Within DFT (PBEsol), BSi2Sb in I-42d, no. 122 is found to have a N(E) within ~0.2 eV of EF of 0.091 states/eV per atom. As2O2Se in I4/mmm, no. 139 was studied in MS2, where its N(E) within ~0.2 eV of EF equals 0.054 states/eV per atom. La2Ni2AsP in P-6m2, no. 187 was studied in DFT (r2SCAN), where its N(E) within ~0.2 eV of EF equals 0.408 states/eV per atom, its Drude plasma energy ħω_p averaged over directions equals 2.624 eV, its basal-plane Drude plasma energy ħω_p equals 2.989 eV, its ωp ∥ c equals 1.669 eV, its (ρλ)_avg over directions equals 29.43 10⁻¹⁶ Ω m² and its product of resistivity and electron mean free path in the ab plane equals 23.34 10⁻¹⁶ Ω m². Within r2SCAN+rVV10, NiZn2Si in I4/mmm, no. 139 (on the lattice of NiCu2Si) is found to have a N(E) within ~0.2 eV of EF of 0.335 states/eV per atom, a mean carrier speed at the Fermi energy of 6.718 10⁵ m/s and a largest single-site spin moment (m_max) of 0.000 Bohr magnetons. Within DFT-LDA, ScSnTe in P4/nmm, no. 129 is found to have a N(E) within ~0.2 eV of EF of 0.493 states/eV per atom, a shear modulus (VRH average) of 42.89 GPa, a VRH-averaged elastic modulus E of 107.5 GPa, a second-order elastic constant C11 of 135.2 GPa, a second-order elastic constant C12 of 60.86 GPa and a second-order elastic constant C13 of 34.63 GPa. Within DFT (PBEsol), NbAu2 in I4/mmm, no. 139 is found to have a N(E) within ~0.2 eV of EF of 0.731 states/eV per atom and a mean carrier speed at the Fermi energy of 3.440 10⁵ m/s. La2CuSi in Pmm2, no. 25 (on the lattice of La2CuAl) was studied in DFT (r2SCAN), where its N(E) within ~0.2 eV of EF equals 0.745 states/eV per atom, its mean carrier speed at the Fermi energy equals 2.391 10⁵ m/s, its Drude plasma energy ħω_p averaged over directions equals 2.400 eV and its (ρλ)_avg over directions equals 22.23 10⁻¹⁶ Ω m². Within r2SCAN+SOC, V4Rh in I4/m, no. 87 is found to have a N(E) within ~0.2 eV of EF of 0.696 states/eV per atom.